DFT results

compound & space group & case & theory & on-site magnetic moment of the solute [μ_B] & ΔM$_{tot}$ (defective minus pristine cell) [μ_B] \\
\hline
alpha-Co & - & Sn-vacancy complex, in the lowest form on its migration path & DFT-PBEsol & -0.1 & -5.2 \\
Ir & - & Mn at a substitutional site & DFT (r2SCAN) & 3.4 & 2.5 \\
Ni & - & Pd at a substitutional site & DFT-PBEsol & 0.2 & -0.4 \\
α-Ti & P6$_3$/mmc & Co at a substitutional site & DFT (r2SCAN) & 1.6 & 2.0 \\
ferrite (Fe) & - & Mn at a substitutional site & RPBE & -2.3 & -2.2 \\
Ag & Fm-3m & Co on Ag's site & DFT (r2SCAN) & 2.0 & 2.0 \\
Au & Fm-3m & Fe on Au's site & RPBE & 3.2 & 3.1 \\
Cu & - & complex of a single vacancy and vanadium at a substitutional site, in the lowest form on its migration path & RPBE & 2.0 & 2.9 \\
Rh & - & Ni-vacancy complex, in the lowest form on its migration path & RPBE & 0.0 & 0.0 \\